Calculated properties

## cubic yttrium(III) oxide (Ia-3, cubic), Va<sub>O</sub>-Ca<sub>Y</sub> complex, charge +1, on the Y site with 6 O at 2.28 Å, atom: O with 3 Y at 2.24 to 2.29 Å and 1 Ca at 2.33 Å, 2.3 Å from the defect
r²SCAN ΔSCF results
remark: such values missed their lab check
O 1s core-level binding energy shift from the defect-free crystal: 0.21 eV
initial-state contribution to the O 1s core-level shift relative to the perfect crystal: 0.25 eV
final-state term of the O 1s CLS (referenced to the defect-free bulk): -0.04 eV

## the aqueous oxidation of the Si-Si bond of SiH(OH)2-SiH3 (a cluster model of silicon) by H2SO5, 3 further explicit waters, etchant at 1 mol/L, its parts already together, one-step oxidation
r²SCAN-D4/SMD//B3LYP-D4 results
remark: this method missed its lab check
Gibbs energy change ΔG for forming the prereaction complex from the separated reactants at 25 °C: 9.3 kJ/mol
Gibbs energy of the transition state relative to the separated reactants (2 Si-O bonds form, Si-Si breaks, O-O breaks and 3 H transfers, 25 °C): 60.3 kJ/mol
G<sub>rel</sub> of the product complex (25 °C, reference: infinitely separated reactants): -530.5 kJ/mol

## hydroxylated α-Al<sub>2</sub>O<sub>3</sub>(0001), with 15.3 bridging OH per nm², reaction O-H* + O-Ta(NtBu)(NEt2)2* → (O)2Ta(NtBu)(NEt2)* + HNEt2 (later ligand exchange; following O-H* + Ta(NtBu)(NEt2)3 → O-Ta(NtBu)(NEt2)2* + HNEt2; the grafted Ta is bonded to one O and two OH of the surface), calculated in a cell of 1.37 square nanometers
r²SCAN+rVV10 results
remark: not checked against measurements
E(separated products) − E(initial state): 1.91 eV
energy of reaction to the separated products at the best site found: 0.20 eV
surface reaction energy before desorption of the gaseous product: 0.03 eV
volatile by-product desorption energy: 1.88 eV

## a Si dangling bond (backed by two O and one Si) with added OH near the interface of SiO2 on Si(111), 1.4 Å into the amorphous SiO2 from interface 1
r2SCAN results
remark: one site in one model; the site was built around H, so may be tight; a lower structure may be missing; not checked against measurements
dissociation energy into the defect plus a free OH radical (positive if bound), charge 0 conserved: 5.79 eV
E<sub>b</sub> (positive = bound) vs. free OH radical, E<sub>F</sub> = E<sub>VBM</sub> of Si: 5.46 eV
energy released on binding a free OH radical, Fermi level at the middle of the Si band gap: 5.79 eV
E<sub>b</sub> (>0 bound, free OH radical reference) with E<sub>F</sub> at the CBM of Si: 5.79 eV

## zinc-blende InP (F-43m), C on P's site next to P on In's site, charge 0, spin 1/2, about Cs symmetry, nucleus: In with 1 C at 2.32 Å and 3 P at 2.58 to 2.61 Å, 5.98 Å from the atom with the most spin
DD-PBE0 on HSE06 geometries results
remark: the isotropic part lacks core polarization
A<sub>iso</sub>(¹¹⁵In): 321 MHz
anisotropic ¹¹⁵In hyperfine interaction constant b (A∥ = a + 2b): 7.94 MHz

## Ge–O bond scission in Ge(OH)<sub>3</sub>-OGe(OH)<sub>3</sub>, a molecular model of GeO<sub>2</sub>, via acidic hydrolysis with H<sub>3</sub>O⁺ in water, associative pathway, 2 additional explicit waters, etchant concentration 1 mol/L
ωB97M-V/SMD//B3LYP-D4 results
remark: this method missed its lab check; probably too high, as the hydronium must stay beside the bond
electronic energy ΔE of the product complex referenced to the free reactants: -44.3 kJ/mol

## clean (10-10)-oriented AlN surface, C atom (bonded to 2 F and 2 C; one of 4 alike) of intact adsorbed octafluorocyclobutane, surface concentration Γ = 1.08 nm⁻²
HSE06 ΔSCF on r²SCAN+rVV10 geometries results
remark: its lab check passed, but had no case like this; less sure, as electrons probably drifted into a level that the hole pulls down
E<sub>B</sub>(C 1s) (adsorbate-free surface E<sub>vac</sub> = 0, calibrated to one experimental line): 296.72 eV

## loss of one H atom from adsorbed CH<sub>3</sub>CH<sub>2</sub>OH to the Mo(110) surface, leaving CH<sub>3</sub>CHOH* and H*, at a PF<sub>3</sub> precoverage of 3.6 per nm², 1.12 nm² of surface per periodic cell
r²SCAN+rVV10//rev-vdW-DF2 results
remark: not checked against measurements
Δ<sub>r</sub>E for separately adsorbed species: -0.61 eV

## Hf<sub>0.5</sub>Zr<sub>0.5</sub>O<sub>2</sub>:(Sc,F) in the polar Pca2₁ phase, 3.12% cation-site Sc and 1.56% anion-site F, unstressed, one Zr<sub>16</sub>Hf<sub>15</sub>ScO<sub>63</sub>F SQS, uniform polarization inversion, SA-type oxygen displacement across the cation planes, Pbcm structure on the path
HSE06 on r²SCAN+rVV10 geometries results
remark: not checked against measurements
activation barrier for ferroelectric switching: 175.1 meV per formula unit

## wurtzite gallium(III) nitride (P6<sub>3</sub>mc, hexagonal), Li<sub>Ga</sub>-As<sub>N</sub> complex, charge -2, atom: As with 1 Li at 2.26 Å and 3 Ga at 2.26 Å, part of the defect
r²SCAN ΔSCF results
remark: such values missed their lab check
As 3d core-level binding energy shift relative to substitutional As on the Ga site in charge state +2: -6.47 eV
As 3d initial-state CLS vs. As_Ga (q = +2): -6.53 eV
core-hole screening contribution to the As 3d binding-energy shift with respect to substitutional As_Ga with charge +2: 0.06 eV

## clean GaAs(111)B-2×2, reaction As4(g) → As4* (adsorption of a growth species), 1.66 nm² cell
HSE06-D3(BJ)//r²SCAN+rVV10 results
remark: not checked against measurements
adsorption energy E<sub>ad</sub> (more negative means stronger binding): -0.97 eV

## N dangling bond (backed by two Si) with S in place of the N near the interface of SiO2 on Si3N4, z = 4.4 Å into amorphous Si<sub>3</sub>N<sub>4</sub>, with z = 0 at interface 1
HISS results
remark: one site in one model; not checked against measurements
passivation reaction energy (negative if exothermic) exchanging atoms with orthorhombic S8 and N2 molecules (Fermi level at mid-gap of amorphous Si3N4): -0.79 eV

## SiH3SiHSiH3 adsorbed on Ni-terminated δ-Ni2Si(100) (axes b < a < c) precovered with 13.4 Si per nm², 1.05 nm² cell
optB88-vdW//rev-vdW-DF2 results
remark: the same calculation in rev-vdW-DF2 missed its lab check on clean surfaces; the surface itself rearranges
reaction energy of formation from gaseous SiH<sub>4</sub> and gaseous H<sub>2</sub>: -1.20 eV

## H interstitial near the Si<sub>3</sub>N<sub>4</sub>/GaN(1-100) interface, on the a-Si<sub>3</sub>N<sub>4</sub> side, 0.8 Å from interface 2, bonds: 1 N at charge +1, 1 Ga and 1 Si at charge -1
HSE06 results
remark: one site in one model; a metastable level; this method missed its lab check
0/-1 trap level above the GaN valence band edge: 1.71 eV
conduction band minimum of GaN minus the (0/-1) charge transition level: 1.51 eV
0/-1 trap level above the valence band edge of amorphous Si<sub>3</sub>N<sub>4</sub>: 0.70 eV
E<sub>C</sub> − E<sub>t</sub> (0/-1, a-Si<sub>3</sub>N<sub>4</sub>): 3.74 eV

## clean (110)-oriented InAs surface, C atom (in C2H5Zn; bonded to 2 H, C and Zn) of the adsorbed product of the step ZnEt2 → ZnEt* + Et*, surface concentration Γ = 0.64 nm⁻²
HSE06 ΔSCF on r²SCAN+rVV10 geometries results
remark: its lab check passed, but had no case like this; the product may have lower forms
E<sub>B</sub>(C 1s) (adsorbate-free surface E<sub>vac</sub> = 0, calibrated to one experimental line): 288.56 eV

## B3 aluminium phosphide, Bi<sub>P</sub> defect
HSE06 results
highest thermodynamically stable charge state: 1 e
lowest thermodynamically stable charge state: 0.00 e

## bare Cu(111) slab, C atom (bonded to 3 H and O; C-O 1.42 Å; one of 2 alike) of intact adsorbed Al(OMe)3, surface concentration Γ = 1.14 nm⁻²
r²SCAN ΔSCF on r²SCAN+rVV10 geometries results
remark: not checked against measurements
core-level C 1s binding-energy shift (relative to C bonded to 3 H and O in gaseous Al(OMe)3, after adding the adsorbate-free surface's work function): -1.58 eV
initial-state part of the C 1s shift (relative to C bonded to 3 H and O in gaseous Al(OMe)3, after adding the adsorbate-free surface's work function): 0.72 eV
final-state (screening) part of the C 1s shift (relative to C bonded to 3 H and O in gaseous Al(OMe)3, after adding the adsorbate-free surface's work function): -2.30 eV

## anatase TiO2 with 1 La for Ti and 1 Cl for O in 16 formula units, lowest arrangement found, stress-free, space group P1
r²SCAN+rVV10 results
remark: not checked against measurements
min. lattice const.: 3.774 angstrom
intermediate unit-cell length: 3.833 angstrom
length of the longest unit-cell vector: 10.365 angstrom
volume per formula unit: 37.46 Å³
maximum displacement d<sub>max</sub> from ideal sites: 0.83 angstrom

## the gas-phase dissociative ionization e⁻ + BH2(NiPr2) → BH2⁺ + NiPr2 + 2 e⁻
ωB97M-V//ωB97X-D3(BJ) results
remark: not checked against measurements
thermochemical threshold E<sub>th</sub>(0 K): 13.79 eV

## hafnium disulphide (P-3m1, trigonal), 1T, uniaxial stress, tensile along [10-10], other stress components fully relaxed
rev-vdW-DF2 results
true stress at 1% elongation: 1.33 GPa
true stress at 2.5% elongation: 3.26 GPa
true stress at 5% elongation: 6.24 GPa
true stress at 7.5% elongation: 8.89 GPa
true stress at 10% elongation: 11.2 GPa
true stress at 12.5% elongation: 13.2 GPa

## amorphous InZnO_x (In/Zn = 1/3), O atom (bonded to 4 Zn; 2.95 Å from the defect) at an O vacancy holding two H (charge +2; as one H on metal and a hydroxyl; the missing O was bonded to 4 Zn; nearest metals Zn at 1.9 Å, Zn at 1.9 Å, Zn at 2.1 Å, Zn at 3.2 Å and Zn at 3.4 Å)
r2SCAN results
remark: not checked against measurements; a learned potential made the glass; without the cell's charged background, about 0.2 eV higher per unit of positive charge; with the core hole its sign may differ
initial-state O 1s core-level binding energy shift relative to the O average in the defect-free film: 0.62 eV
initial-state O 1s core-level shift (CLS) from the same atom's binding energy in the pristine structure: 0.27 eV

## zinc-blende ZnS (F-43m), C on Zn's site
HSE06 results
nearest-neighbour C–S distance, charge state -1: 1.73 angstrom
off-center displacement of C (charge state -1): 1.67 angstrom
nearest-neighbour C–S distance, charge state -2: 1.79 angstrom
off-center displacement of C (charge state -2): 1.68 angstrom

## α-cristobalite SiO<sub>2</sub>(101) with 2.4 trimethylsilyl ether groups/nm² and 2.4 OH/nm², one impact of a neutral 25 eV Ar atom, incident along the normal, on a line that passes 1.79 Å from H 0.4 Å above the top and 1.19 Å from H 0.1 Å below the top, slab at 0 K, at the moment of the greatest force on the projectile
r²SCAN molecular dynamics results
remark: the total energy wasn't well conserved; one trajectory, not a mean
projectile kinetic energy E<sub>k</sub>: 4.50 eV

## titanium trialuminide (I4/mmm, tetragonal), unsupported nanowire of diameter 1.06 nm with its axis along [001], made, D0_22, 48-atom repeat unit (Al<sub>36</sub>Ti<sub>12</sub>)
r2SCAN results
remark: not checked against measurements; partly reconstructed from the ideal cut; magnetic here, unlike the bulk, perhaps spuriously
E − E<sub>bulk</sub> per atom at 0 K: 0.714 eV/atom
excess energy normalized by the nominal surface area at 0 K: 1.93 J m⁻²